First-principles data

compound & space group & system & functional & remark & result \\
\hline
Fe$_2$Ir$_3$ & C2/m & all spins aligned parallel & DFT-PBEsol & - & lattice constant a 4.615 Å; lattice constant b 2.665 Å; lattice constant c 10.70 Å; density 17.56 g/cm³; mean distance to the nearest neighbour 2.569 Å \\
Sr$_3$Sb$_2$O$_8$ & R-3m & - & DFT-PBEsol & - & electron effective mass 0.36 electron masses \\
NaPbSeF & P4/nmm & - & DFT-PBEsol & doubtful & electron effective mass 0.36 electron masses \\
Mo$_2$V$_2$STe$_7$ & P3m1 & - & r²SCAN+D3(BJ) & - & magnetic moment 0.17 μB per atom \\
InB$_3$N$_3$P & Amm2 & - & DFT-PBEsol & doubtful & reflectance at 589 nm 33.69 %; refractive index at 589 nm 2.664 \\
Ca$_4$RhAg$_3$ & R-3m & - & DFT (LDA) & doubtful: it includes the strain energy of another functional's geometry & formation energy -0.30 eV per atom \\
LaMgGa$_4$ & P6/mmm & - & SCAN+rVV10 & - & volume 20.2 Å³ per atom \\
La$_3$TiO & Pm-3m & - & SevenNet-0 (machine-learned potential) & - & formation energy -0.97 eV per atom \\